Calculated properties

compound; system; method; remark; Rice-Wang change in the work of separation per solute atom (negative if embrittling) (solute at its most stable site on either fracture surface) [eV]
H interstitial at the (011) twin boundary in MnP-type NiSi; Γ = 1/0.66 atoms/nm²; RPBE; not checked against measurements; -1.58